Calculated properties

According to rev-vdW-DF2, cyclo[CCCH2CHCHCCH2CH] adsorbed on Rh(111) has a nearest surface Rh distance from adsorbate C of 1.98 Å and a length of the longest C-C bond within the adsorbed species of 1.54 Å.